Relaxed structures from a DFT study of the aqueous half-reaction [CuF(H2O)5]²⁺ + e⁻ ⇌ [CuF(H2O)5]⁺

They can include metastable forms and fragments. Learned potentials proposed many of the starting structures.

A dissolved species (1 Cu, 1 F, 10 H and 5 O atoms, charge +2, singlet), relaxed in B3LYP-D4 in a continuum of water:
17
pbc="F F F"
Cu 0.208 0.233 0.058
F 1.694 1.019 0.563
O 0.052 -0.924 2.049
O 0.211 1.33 -1.972
O 1.21 -1.165 -0.773
O -1.426 -0.581 -0.419
O -0.787 1.701 0.78
H 0.902 -1.255 2.381
H -0.545 -1.69 2.086
H -0.571 1.876 -2.155
H 0.321 0.776 -2.761
H 2.162 -0.933 -0.741
H 1.122 -1.994 -0.257
H -1.461 -1.521 -0.145
H -1.532 -0.577 -1.394
H -1.39 1.382 1.484
H -0.17 2.324 1.218

A dissolved species (1 Cu, 1 F, 8 H and 4 O atoms, charge +2, singlet), relaxed in B3LYP-D4 in a continuum of water:
14
pbc="F F F"
Cu -0.171 0.471 0.424
F -1.665 1.392 0.416
O 0.693 1.96 -0.339
O -0.577 -0.575 -1.508
O 1.5 -0.393 0.557
O -0.974 -0.765 1.586
H 1.691 -0.714 1.465
H 0.049 2.516 -0.827
H 0.111 -0.534 -2.191
H -1.949 -0.66 1.555
H -0.784 -1.695 1.337
H 1.378 1.688 -0.988
H -0.833 -1.511 -1.46
H 1.53 -1.181 -0.027

A dissolved species (1 Cu, 1 F, 10 H and 5 O atoms, charge +2, singlet), relaxed in B3LYP-D4 in a continuum of water:
17
pbc="F F F"
Cu -0.068 -0.007 -0.357
F -0.089 0.17 -2.108
O 1.652 -0.84 -0.484
O -1.029 -2.099 -0.423
O -1.821 0.752 -0.318
O -0.101 -0.087 1.524
O 1.094 1.97 -0.122
H 2.33 -0.135 -0.421
H 1.826 -1.447 0.265
H -1.826 -2.239 0.114
H -0.458 -2.86 -0.228
H -1.82 1.573 0.217
H -2.071 1.02 -1.227
H 0.769 0.14 1.916
H -0.308 -0.997 1.823
H 0.938 2.488 0.683
H 0.982 2.599 -0.854

A dissolved species (1 Cu, 1 F, 8 H and 4 O atoms, charge +2, singlet), relaxed in B3LYP-D4 in a continuum of water:
14
pbc="F F F"
Cu 0.459 0.391 0.259
F 0.508 1.012 1.901
O 1.779 -0.86 0.746
O -1.305 -0.94 0.601
O -0.484 1.929 -0.258
O 0.591 -0.217 -1.519
H 1.601 -1.741 0.352
H 1.787 -0.984 1.719
H -1.207 -1.876 0.36
H -2.143 -0.661 0.197
H -1.188 1.742 -0.917
H -0.93 2.32 0.524
H -0.252 -0.624 -1.814
H 0.784 0.508 -2.151

A dissolved species (1 Cu, 1 F, 10 H and 5 O atoms, charge +2, triplet), relaxed in B3LYP-D4 in a continuum of water:
17
pbc="F F F"
Cu 0.322 0.05 0.225
F 1.542 0.533 1.554
O -0.998 -0.521 -1.204
O 1.8 0.067 -1.142
O 0.755 -1.877 0.553
O -1.137 -0.009 1.601
O 0.002 1.982 -0.178
H -1.904 -0.207 -1.027
H -0.765 -0.17 -2.084
H 1.847 -0.783 -1.618
H 1.644 0.746 -1.825
H 1.062 -2 1.471
H -0.026 -2.454 0.451
H -1.691 -0.807 1.495
H -1.749 0.747 1.512
H -0.933 2.174 -0.382
H 0.228 2.53 0.598

A dissolved species (1 Cu, 1 F, 10 H and 5 O atoms, charge +2, triplet), relaxed in B3LYP-D4 in a continuum of water:
17
pbc="F F F"
Cu 0.247 -0.001 0.173
F 1.318 0.533 1.606
O -0.949 -0.612 -1.341
O 1.826 0.05 -1.077
O 0.717 -1.919 0.528
O -1.302 -0.132 1.434
O -0.104 1.917 -0.279
H -1.896 -0.462 -1.165
H -0.758 -0.144 -2.174
H 1.877 -0.757 -1.623
H 1.749 0.79 -1.708
H 1.249 -1.978 1.345
H -0.085 -2.451 0.698
H -1.961 0.57 1.267
H -0.967 0.034 2.336
H -1.037 2.08 -0.517
H 0.077 2.481 0.498

A dissolved species (1 Cu, 1 F, 10 H and 5 O atoms, charge +2, triplet), relaxed in B3LYP-D4 in a continuum of water:
17
pbc="F F F"
Cu 0.317 0.057 0.223
F 1.52 0.574 1.557
O -0.983 -0.553 -1.211
O 1.802 0.105 -1.134
O 0.783 -1.861 0.557
O -1.15 -0.033 1.592
O -0.044 1.98 -0.192
H -1.897 -0.258 -1.04
H -0.754 -0.203 -2.091
H 1.872 -0.745 -1.608
H 1.631 0.777 -1.821
H 1.087 -1.979 1.477
H 0.01 -2.448 0.453
H -1.688 -0.84 1.481
H -1.776 0.712 1.507
H -0.995 2.174 -0.298
H 0.265 2.539 0.547

A dissolved species with 12 outer waters (1 Cu, 1 F, 34 H and 17 O atoms, charge +2, triplet), relaxed in B3LYP-D4 in a continuum of water:
53
pbc="F F F"
Cu 0.136 -0.347 -0.141
F 1.704 -0.627 0.977
O -1.417 -0.016 -1.371
O 1.668 -0.954 -2.062
O -0.266 -2.327 -0.069
O -1.241 0.122 1.804
O 0.641 1.63 -0.251
H -2.214 -0.583 -1.167
H -1.707 0.931 -1.329
H 1.979 -1.844 -1.774
H 1.051 -1.081 -2.816
H -0.95 -2.494 0.626
H -0.684 -2.667 -0.915
H -1.761 0.955 1.75
H -0.6 0.243 2.535
H -0.122 2.163 -0.591
H 0.873 2.027 0.637
O 2.9 1.275 -1.676
H 2.545 0.359 -1.937
H 2.126 1.631 -1.155
O 1.056 0.318 3.343
H 1.439 -0.161 2.568
H 1.446 -0.069 4.14
O 1.376 2.681 2.092
H 0.875 3.431 2.447
H 1.261 1.933 2.73
O -3.428 -1.706 -0.843
H -3.264 -1.976 0.092
H -4.358 -1.439 -0.896
O -1.757 2.608 -0.985
H -2.207 2.717 -0.112
H -2.07 3.317 -1.567
O 3.821 0.416 0.038
H 3.903 1.329 0.488
H 2.966 0.004 0.399
O -1.524 -3.229 -2.247
H -1.206 -2.62 -2.948
H -2.366 -2.831 -1.945
O 3.953 2.74 1.202
H 3.057 2.819 1.612
H 4.58 2.758 1.942
O 2.262 -3.335 -0.821
H 1.402 -3.199 -0.373
H 2.162 -4.166 -1.31
O -0.491 -1.111 -3.748
H -0.926 -0.53 -3.086
H -0.673 -0.726 -4.618
O -2.719 2.478 1.554
H -3.674 2.368 1.684
H -2.461 3.186 2.167
O -2.387 -2.277 1.616
H -2.077 -1.373 1.884
H -2.629 -2.751 2.425

A dissolved species with 12 outer waters (1 Cu, 1 F, 34 H and 17 O atoms, charge +2, triplet), relaxed in B3LYP-D4 in a continuum of water:
53
pbc="F F F"
Cu 0.412 0.035 0.178
F 1.931 0.472 1.244
O -1.175 -0.448 -0.955
O 1.581 -0.225 -1.43
O 0.744 -1.897 0.575
O -0.832 0.144 1.759
O 0.22 1.998 -0.185
H -1.995 -0.099 -0.522
H -1.145 0 -1.852
H 1.307 -1.071 -1.909
H 1.498 0.49 -2.122
H 0.649 -2.092 1.558
H 0.097 -2.493 0.099
H -1.696 0.535 1.47
H -0.501 0.69 2.53
H -0.653 2.246 -0.609
H 0.259 2.52 0.683
O 0.317 3.454 1.98
H 0.281 2.849 2.758
H 1.171 3.909 2.044
O -0.382 -6.161 -0.195
H -0.902 -6.791 -0.719
H -0.605 -6.369 0.727
O -1.212 0.887 -3.248
H -1.596 0.486 -4.042
H -0.285 1.146 -3.475
O 0.811 -2.377 -2.745
H 1.538 -2.979 -2.966
H 0.224 -2.887 -2.137
O 1.396 1.578 -3.417
H 1.644 2.434 -2.982
H 2.019 1.44 -4.147
O 0.073 1.498 3.872
H 0.86 0.936 4.076
H -0.487 1.503 4.663
O -3.043 0.914 0.444
H -3.989 0.769 0.589
H -2.947 1.699 -0.142
O 2.137 -0.232 3.749
H 2.191 0.021 2.791
H 3.038 -0.189 4.102
O -2.071 2.675 -1.383
H -2.178 3.604 -1.635
H -1.925 2.167 -2.216
O 0.673 -2.471 3.158
H 1.216 -1.729 3.52
H -0.204 -2.359 3.555
O 1.922 3.629 -1.761
H 1.38 3.125 -1.117
H 1.441 4.46 -1.896
O -0.782 -3.556 -0.835
H -0.69 -4.517 -0.604
H -1.732 -3.372 -0.879
